Calculated properties

Crystal	Space group	Theory	Bulk modulus K [GPa]
Cd6S2Se3Te	No. 156	Stillinger-Weber (force field)	53
TiSi4C5	No. 119	GFN1-xTB (tight binding)	188
Al6P3SbAs2	No. 8	MACE-MPA-0 (machine-learned potential)	81
SrCa5Te6	No. 12	PET-OMat-S (machine-learned potential)	35